DFT results

EuMnC2O6 in R-3 was studied in r2SCAN + SOC, where its magnetic anisotropy constant equals -0.0083 MJ/m³ and its magnetic anisotropy energy equals -0.0031 meV per magnetic atom.
TaN(10-10) (P-62m) on top of InSb(110) was studied in r2SCAN+rVV10, where its shortest distance across equals 2.27 Å and its interface dipole equals 0.05 eV.
Within r2SCAN, IrRh in P4/mmm is found to have a field gradient Vzz (Ir) of 1.75 ×10²¹ V/m², a field gradient's asymmetry (Ir) of 0.00, a quadrupole coupling size (Ir) of 34.5 MHz and a highest NQR line (Ir) of 17.2 MHz.
I41md NbAs(001) on C2/m CuAl(11-2) was studied in r2SCAN+rVV10 (remark: the work of separation and contact potential missed their lab checks), where its work of separation equals 1.59 J/m² and its contact potential equals 0.11 eV.
N_i in CuAu-ordered AlGaN2 was studied in r2SCAN with HSE06 band edges (remark: further charges may be stable), where its emission width at 300 K (hole capture at charge 0) equals 0.77 eV.
NaBr2F8 in I422 was studied in HSE06, where its sizes of the largest moments within atomic spheres (Br) equals 0.17 μB.
Mn2CoSiO4 in Cm was studied in r2SCAN+U, where its rms displacement along one axis at 0 K (Co) equals 0.048 Å, its rms displacement along one axis at 0 K (Mn) equals 0.047 Å, its rms displacement along one axis at 0 K (Si) equals 0.043 Å and its rms displacement along one axis at 0 K (O) equals 0.059 Å.
Within r2SCAN + SOC, AuV3N in Cmmm is found to have a magnetic anisotropy constant of 0.27 MJ/m³ and a magnetic anisotropy energy of 0.036 meV per magnetic atom.
ZnCoZr6 in I4/mmm was studied in r2SCAN + SOC, where its magnetic anisotropy constant equals -0.041 MJ/m³ and its magnetic anisotropy energy equals -0.042 meV per magnetic atom.
Within r2SCAN, PbZrS3 in Pnma is found to have an electron polaron mass of 1.8 m_e and a hole polaron mass of 1.5 m_e.
C5H9N2NaO6 in P-1 was studied in r2SCAN+rVV10 shifted to the HSE06 gap, where its computed onset above band gap equals 0.23 eV.
Within r2SCAN shifted to the HSE06 gap, sodium antimony disulfide (NaSbS2) in C2/m is found to have an onset of direct absorption at 10 per μm of 1.13 eV and a direct absorption at 589 nm of 34 per μm.
YScFe4 in F-43m was studied in r2SCAN (remark: metallic, and in good metals electrons carry most of the heat), where its bulk over shear modulus equals 5.61, its transverse sound speed equals 1.70 km/s, its mean sound speed equals 1.93 km/s, its Debye temperature equals 229 K and its minimum lattice thermal conductivity equals 0.70 W/(m K).
Within r2SCAN+rVV10, AuCsTe in Pmma is found to have a field gradient Vzz (Au) of -44.7 ×10²¹ V/m² and a field gradient's asymmetry (Au) of 0.31.
Pt5Ni6Co in Immm was studied in r2SCAN, where its field gradient's asymmetry (Co) equals 0.98 and its highest NQR line (Co) equals 4.56 MHz.
Within r2SCAN with HSE06 band edges, Nb on Zr's site in SrZrO3 in Pnma (in the growth that favours it most) (remark: further charges may be stable) is found to have a formation energy with Fermi level in mid gap of -1.38 eV.
Within r2SCAN+rVV10, Au2NpBr6 in C2/c is found to have an other spins edge below the valence band top of 0.03 eV and an other spins edge above the conduction band bottom of 0.90 eV.
Ag_i in non-crystalline Sn–O (33.3 at.% Sn and 66.7 at.% O) was studied in HSE06 (remark: this method missed its lab check; a learned potential made the glass; only 3 of 6 sites gave a value), where its standard deviation over sites of the vertical level above valence band (charge +3 to +2) equals 0.52 eV.
Within r2SCAN, Sc12Co5Te in Immm is found to have a Curie temperature of 95 K, a mean field temperature of 134 K, a Curie Weiss temperature of 99 K, a magnon bandwidth of 159 meV, a spin wave stiffness of 724 meV Å² and an exchange stiffness of 0.63 pJ/m.
AgRaF6 in R-3m was studied in HSE06, where its sizes of the largest moments within atomic spheres (Ag) equals 0.44 μB.
Within r2SCAN+rVV10, NpSc3Tl4Se8 in R-3m is found to have a mean Bader basin volume (Tl) of 29.6 Å³, a mean Bader basin volume (Sc) of 11.1 Å³, a mean Bader basin volume (Np) of 21.2 Å³ and a mean Bader basin volume (Se) of 31.9 Å³.
F_O in Nb13CuO33 in C2/m (4i site at (0.2, 0, 0.53), under the growth conditions most favorable for the defect) was studied in r2SCAN with HSE06 band edges (remark: further charges may be stable; By its imaginary polar vibration the perfect crystal would distort at 0 K, and these numbers are for the undistorted form), where its formation energy with Fermi level in mid gap equals -0.14 eV.
Within r2SCAN+U, NiCuK2F6 in P4/mbm is found to have a volume of 13.1 Å³ per atom.
Hf vacancy in rutile HfO2 in P42/mnm was studied in r2SCAN with HSE06 band edges (remark: further charges may be stable), where its transition level above valence band (+1/-4) equals 1.33 eV and its transition level below conduction band (+1/-4) equals 4.30 eV.